Computed values

With transition-state theory on optB88-vdW//r2SCAN+rVV10, we obtain for the reaction Rh(acac)3 → Rh(acac)2* + acac* (Rh(acac)3 = tris(acetylacetonato)rhodium) on bare TiN(100) surface (A = 1.78 nm², P = 10 Pa) (remark: r2SCAN+rVV10 missed its lab check on sticking probabilities; a higher saddle may lie on the way; crowded by its periodic images; the adsorbed molecule has a nearly broken bond) an Arrhenius Ea of the reaction from the adsorbed state at 250 °C of 0.76 eV, a lg(k/s⁻¹) for the reaction starting from the adsorbed state, 250 °C of 4.4 and a log10 of the forward turnover frequency in s⁻¹ at 250 °C, neglecting the reverse reaction of 3.9.

Calculations on the reaction C4H9S* → C4H8 + SH* at a full inhibitor layer of butanethiol (bound by BuSH → C4H9S* + ½ H2; 6.1 per nm²) on bare W(110) (1.48 nm² cell) with transition-state theory on r2SCAN+rVV10 (remark: this method missed its lab check on layers' densities and losses; the loss may only thin the layer; with estimated vibrations) yield a log10 of the net rate per site in s⁻¹ at 150 °C, ignoring competing reactions of -12.0, a log10 of the net rate per site in s⁻¹ at 250 °C, ignoring competing reactions of -7.3, a log10 of the net rate per site in s⁻¹ at 350 °C, ignoring competing reactions of -4.0 and a log10 of the net rate per site in s⁻¹ at 450 °C, ignoring competing reactions of -1.7.

Calculations on the reaction O-H* + Hf(NMe2)4 → O-Hf(NMe2)3* + HNMe2 (Hf(NMe2)4 = tetrakis(dimethylamido)hafnium) at a full inhibitor layer of butyl(dimethylamino)dimethylsilane (bound by SiMe2(nBu)(NMe2) + H* → SiC6H15* + C2H7N; 2.5 per nm²) on amorphous HfO2 with 6.7 OH per nm² (1.19 nm² cell) with optB88-vdW//r2SCAN+rVV10 (remark: not checked against measurements; a surface atom is drawn up, over an unknown barrier; an unconfirmed saddle; one patch of a glass that a learned potential made) yield an apparent activation energy relative to the separated reactants of 1.73 eV, an energy barrier with respect to the adsorbed state of 2.81 eV and a shift of the transition-state energy by the inhibitor, inhibited less uninhibited surface, each at its best site of 3.75 eV.

Calculations on MoOCl4 adsorbed on α-cristobalite SiO2(101) slab terminated with OCH3 at 4.9 groups/nm² (slab cell with a surface area of 1.63 nm²) with transition-state theory on HSE06-D3(BJ)//r2SCAN+rVV10 (remark: not checked against measurements) yield a molecular desorption activation energy from the local Arrhenius slope at 250 °C of 0.64 eV, a log10(k_des/s⁻¹) for molecular desorption at 150 °C of 9.7, a log10(k_des/s⁻¹) for molecular desorption at 250 °C of 11.2, a log10(k_des/s⁻¹) for molecular desorption at 350 °C of 12.2 and a log10(k_des/s⁻¹) for molecular desorption at 450 °C of 12.8.

Calculations on the reaction O-H* + MoO2(acac)2 → O-MoO2(acac)* + Hacac (MoO2(acac)2 = bis(acetylacetonato)dioxomolybdenum) at a full inhibitor layer of (dimethylamino)trimethylsilane (bound by SiMe3(NMe2) + H* → SiC3H9* + C2H7N; 2.7 per nm²) on amorphous Al2O3 with 7.2 OH/nm² (A = 1.11 nm², P = 10 Pa) with transition-state theory on HSE06-D3(BJ)//r2SCAN+rVV10 (remark: not checked against measurements; from a constrained structure, not a true saddle; one patch of a glass that a learned potential made; the slab has a lower form; the true top may be higher; with estimated vibrations) yield a log10 of the net rate per site in s⁻¹ at 150 °C, ignoring competing reactions of -13.0, a log10 of the net rate per site in s⁻¹ at 250 °C, ignoring competing reactions of -11.4 and a log10 of the net rate per site in s⁻¹ at 350 °C, ignoring competing reactions of -10.2.

Calculations on HfCl4 adsorbed on a full inhibitor layer of trimethoxy(propyl)silane (bound by Si(nPr)(OMe)3 + H* → SiC5H13O2* + CH4O; 2.0 per nm²), less one molecule per cell, on amorphous WO3 with an OH density of 4.1 nm⁻², as a model of native W oxide (slab cell with a surface area of 1.46 nm²) with ωB97M-V//r2SCAN+rVV10 (remark: not checked against measurements; one patch of a glass that a learned potential made) yield a molecular adsorption energy (negative if bound) of -1.73 eV.

Calculations on the reaction Ru(tmm)(CO)3 → Ru(CO)3* + tmm* (Ru(tmm)(CO)3 = tricarbonyl(trimethylenemethane)ruthenium) at a full inhibitor layer of octylphosphonic acid (bound by OctPO3H2 → PC8H18O3* + ½ H2; 5.4 per nm²), less one molecule per cell, on clean Cu(111) surface (A = 1.48 nm², P = 10 Pa) with transition-state theory on r2SCAN+rVV10 (remark: not checked against measurements; a surface atom is drawn up, over an unknown barrier; from a constrained structure, not a true saddle; its electronic state is in doubt; the final products' energy is unknown; the inhibitors move aside, over an unknown barrier; the reference layer relaxed to a lower form; with estimated vibrations) yield a log10 of the net rate per site in s⁻¹ at 150 °C, ignoring competing reactions of -42.4, a log10 of the net rate per site in s⁻¹ at 250 °C, ignoring competing reactions of -34.4 and a log10 of the net rate per site in s⁻¹ at 350 °C, ignoring competing reactions of -28.9.

With r2SCAN+rVV10, we obtain for HfCl4 adsorbed on a full inhibitor layer of pyridine (bound by pyridine → pyridine*; 1.9 per nm²), less one molecule per cell, on disordered RuO2 adlayer on Ru(0001) with surface OH coverage of 3.8 per nm² (model of native RuOx on Ru) (slab cell with a surface area of 1.57 nm²) (remark: not checked against measurements; a better pose may have been missed; one patch of a glass that a learned potential made) a molecular adsorption energy (negative if bound) of -2.73 eV.

Calculations on the reaction C3H8N* + H2O → NMe3 + OH* at a full inhibitor layer of trimethylamine (bound by NMe3 → C3H8N* + ½ H2; 3.2 per nm²) on clean Ru(0001) surface (A = 1.57 nm², P = 10 Pa) with transition-state theory on rev-vdW-DF2//r2SCAN+rVV10 (remark: r2SCAN+rVV10 missed its lab check on layers' densities and losses; includes a rearrangement of the surface) yield an Arrhenius Ea of the reaction from the adsorbed state at 250 °C of 0.89 eV and a lg(k/s⁻¹) for the reaction starting from the adsorbed state, 250 °C of 3.2.

With transition-state theory on HSE06-D3(BJ)//r2SCAN+rVV10, we obtain for the reaction [C2H5O]* + HfCl4 → Cl* + [C2H5O]HfCl3 at a full inhibitor layer of ethanol (bound by EtOH + OH* → C2H5O* + H2O; 3.4 per nm²), less one molecule per cell, on amorphous MoO3 slab with a surface OH density of 4.1 per nm², modeling the native oxide on molybdenum (A = 1.46 nm², P = 10 Pa) (remark: not checked against measurements; no saddle was found; one patch of a glass that a learned potential made; the products lie above the transition state; with estimated vibrations) a log10 of the forward turnover frequency in s⁻¹ at 250 °C, neglecting the reverse reaction of 4.1.

With rev-vdW-DF2//r2SCAN+rVV10, we obtain for the reaction CCTBA → Co2(CO)5(C6H10)* + CO (CCTBA = dicobalt hexacarbonyl tert-butylacetylene) on amorphous Si3N4 with 4.3 NH2 and 4.3 NH per nm² (1.16 nm² cell) (remark: not checked against measurements; its edge-sharing tetrahedra may be unusually reactive; one patch of a glass that a learned potential made; the reference surface relaxed to a lower form; the slab has a lower form) a reaction energy to the adsorbed products, relative to the separated reactants of -0.04 eV, an overall reaction energy, separated reactants to separated products of 0.17 eV and a by-product desorption energy of 0.22 eV.

With transition-state theory on rev-vdW-DF2//r2SCAN+rVV10, we obtain for the reaction C6H11* + H2O → C6H12O + H* at a full inhibitor layer of 3-hexyne (bound by hexyne + H* → C6H11*; 2.8 per nm²) on wurtzite-structure (B4) CoO(0001) with 5.7 bridging OH per nm², standing in for the native oxide of cobalt (A = 1.40 nm², P = 10 Pa) (remark: r2SCAN+rVV10 missed its lab check on layers' densities and losses; a higher saddle may lie on the way; a lower path may exist; includes a rearrangement of the surface; this method nearly closes the oxide's gap; with estimated vibrations) a lg(k/s⁻¹) for the reaction starting from the adsorbed state, 250 °C of -4.8.

Calculations on the reaction Mo(CO)6 → Mo(CO)5* + CO* at a full inhibitor layer of acetic acid (bound by AcOH → C2H3O* + O* + ½ H2; 3.9 per nm²), less one molecule per cell, on bare Mo(110) (1.54 nm² cell, gas at 10 Pa) with transition-state theory on rev-vdW-DF2//r2SCAN+rVV10 (remark: not checked against measurements; from a constrained structure, not a true saddle; no saddle was found; with estimated vibrations) yield a log10 of the forward turnover frequency in s⁻¹ at 250 °C, neglecting the reverse reaction of 4.2.